DFT results

When a neutral vacant zinc site in monoclinic Zn₂SrF₆ (space group C2/m, monoclinic) (36-atom cell) is calculated with vdW-DF-C09 (remark: doubtful), the net spin moment of the cell is 2 μB.
When a boron substitutional on germanium in tetragonal Al₂ZnGeN₄ (space group I-42m, tetragonal) (1 in 5) is calculated with r2SCAN, the net spin moment of the cell is 1 μB and the largest spin moment on one atom is 0.117 μB.